First-principles data

Formula	Case	Method	Remark	Estimated final outward KE of escaped ZrF2O following a recoil of 13.94 eV [eV]	Estimated final outward KE of escaped ZrF2O following a recoil of 20.69 eV [eV]	Estimated final outward KE of escaped ZrFO following a recoil of 34.49 eV [eV]
(001)-oriented fluorinated monoclinic ZrO2 with 7.5 bridging F per nm²	recoil ejection of Zr from the surface, θ = 0° kick along the outward normal to Zr, anchored by 4 Zr-O and 2 Zr-F bonds, 1.14 Å below the highest atom, 1.07 nm² cell, 0 K	r2SCAN molecular dynamics	not checked against measurements; the free atom's calculated spin isn't the real one's	0.26	7.16	14.61